Computed values

r2SCAN gives Ag2MoS4 in I-42m a ΔHf of -0.37 eV per atom.

r²SCAN+rVV10 gives SnSi2O5 in C2 a ΔHf of -2.63 eV per atom.

r²SCAN+rVV10 predicts that HgZn2In4Se9 in C2 has a ΔHf of -0.67 eV per atom.

r2SCAN predicts that Zr5GaBi in P21/m has a ΔHf of -0.40 eV per atom.

r2SCAN predicts that Co7H in R-3m has a ΔHf of 0.03 eV per atom.

r²SCAN+rVV10 gives PdTiS2 in Pnma a ΔHf of -1.08 eV per atom.

r²SCAN+rVV10 gives Sn2Se3 in Pnma a ΔHf of -0.45 eV per atom.

r2SCAN gives BeAl2SiN4 in Pmn21 a ΔHf of -1.49 eV per atom.

r2SCAN predicts that Cs6K2AuTl11 in R-3c has a ΔHf of -0.23 eV per atom.

r²SCAN+rVV10 predicts that Rb3SmSb2 in Ibam (spin polarisation off) has a ΔHf of -0.78 eV per atom.

r²SCAN+rVV10 gives NaLiS in Pnma a ΔHf of -1.41 eV per atom.

r2SCAN predicts that SmFeCo3B in P6/mmm has a ΔHf of -0.21 eV per atom.

r²SCAN+rVV10 gives Al2Se3 in P2/m a ΔHf of -0.93 eV per atom. Measurements on Al2Se3 (phase not stated) find a formation enthalpy of -135 kcal/mol (298 K).

r²SCAN+rVV10 predicts that Sc2Sn3N4 in R3m has a ΔHf of -0.91 eV per atom.

r2SCAN predicts that AgInI4 in I-4 has a ΔHf of -0.55 eV per atom.

r2SCAN gives Mn2AlGe in I4/mmm a ΔHf of -0.21 eV per atom.

r2SCAN predicts that LuTaRu4Sn2 in R-3m has a ΔHf of -0.52 eV per atom.

r2SCAN predicts that SrMo2O5 in C2/m has a ΔHf of -2.44 eV per atom.

r²SCAN+rVV10 predicts that TiP3N6 in P21 has a ΔHf of -0.78 eV per atom.

OFR2 gives FeCo3 in P-6m2 a ΔHf of 0.06 eV per atom.

r²SCAN+U predicts that CaMnTi2O6 in P42mc has a ΔHf of -3.13 eV per atom.

r²SCAN+rVV10 predicts that CuSn2O3 in P-1 has a ΔHf of -1.17 eV per atom.

HSE06 gives HfV4O6 in Pnma a ΔHf of -2.77 eV per atom.

r²SCAN+rVV10 gives InGeSb in P31 a ΔHf of -0.04 eV per atom.